Q: What does DFT-r2SCAN give for Ti0.64Ni0.36 glass (remark: a learned potential made the glass; not converged)?
A: The thermopower at room temperature is 1.6 μV K⁻¹.

Q: What does r2SCAN+rVV10 give for C-Si glass (17 at.% Si, balance C, mass density 2.499 g cm⁻³) (remark: a learned potential made the glass)?
A: The harmonic specific heat at 500 K is 1.15 kJ/(kg K) and the harmonic specific heat at 600 K is 1.27 kJ/(kg K).

Task: estimate the r2SCAN+rVV10 result for silicon boron barium oxynitride glass (Si0.51B0.29Ba0.2O1.183N0.315) (remark: a learned potential made the glass).
Answer: average nearest-neighbor bond length 2.011 Å and ΔE_form -2.517 eV per atom

Q: What does DFT-r2SCAN give for a Sn atom occupying a Zn site in O-In-Ga-Zn glass (14.3 at.% In, 14.3 at.% Ga and 14.3 at.% Zn, balance O) (averaged over sites, EF = E_VBM, μ_Sn from grey Sn, μ_Zn from hcp Zn) (remark: the same calculation in HSE06 failed its lab check; a learned potential made the glass; only 1 of 6 sites gave a value)?
A: The formation energy E^f[X^q] at q = +1 is 0.33 eV.